Computed values

Compound; Symmetry; Case; Theory; Result
delta-Al₃Pd₂; P3̄m1; substitutional Zn on the Pd site (ZnPd), 1 in every 18 substituted; AM05; density of electronic states g(E) within roughly 0.4 eV on either side of the Fermi level 0.234 states/eV per atom
Cu2SiSeTe2; Cmc21; (010) surface, 7.0 Å film; GGA-PBEsol; work function 4.74 eV